Calculations on ScCsS2O8 [P-3m1] with r²SCAN (remark: doubtful) yield an electron effective mass m* of 1.34 m₀.

With GGA-PBEsol, we obtain for RbCsSe [P42/mmc] an electron effective mass m* of 0.32 m₀.

With r²SCAN, we obtain for Al2Ga3InN6 [C222] an electron effective mass m* of 0.21 m₀.

Calculations on Al2Zn3Se6 [R3] with GGA-PBEsol yield an electron effective mass m* of 0.14 m₀.

With AM05, we obtain for GaInS2Te [Cc] an electron effective mass m* of 0.25 m₀.

With r²SCAN, we obtain for CdLi2Br4 [P-42m] an electron effective mass m* of 0.37 m₀.

With MVS, we obtain for GaInS3 [P21/m] an electron effective mass m* of 0.49 m₀.

Calculations on NbIn3O4 [Imm2] with AM05 yield an electron effective mass m* of 0.65 m₀.

With WC, we obtain for Au2Al2Se3Te [C2] an electron effective mass m* of 0.13 m₀.

With AM05, we obtain for ZrNaRb2OF5 [I4mm] (remark: doubtful) an electron effective mass m* of 6.36 m₀.

Calculations on CaHe2HfF6 [Fm-3m] with r²SCAN (remark: doubtful) yield an electron effective mass m* of 2.38 m₀.

With r²SCAN, we obtain for CaLiCO3F [P-6m2] an electron effective mass m* of 0.73 m₀.